Cs₂IrCl₄Br₂(100) slab (space group I4/mmm), 3.7-Å-thick slab / N12 / mean density of states in a window of roughly ±0.2 eV centred on EF 0.944 states/eV per atom / spin polarisation of the electronic states near the Fermi level -87.75 % / max. atomic spin moment ms 0.582 Bohr magnetons
Cr3N (space group P6322), (11-20) surface, 11.5 Å film / HSE06 hybrid DFT / mean density of states in a window of roughly ±0.2 eV centred on EF 0.496 states/eV per atom
Nb₃W₃Mo₂(010) slab (space group Immm), 9.0-Å-thick slab / DFT (PBEsol) / mean density of states in a window of roughly ±0.2 eV centred on EF 0.738 states/eV per atom
HfTi₂V₂N₅(110) slab (space group I4/mmm), 8.5-Å-thick slab / r2SCAN meta-GGA / mean density of states in a window of roughly ±0.2 eV centred on EF 0.516 states/eV per atom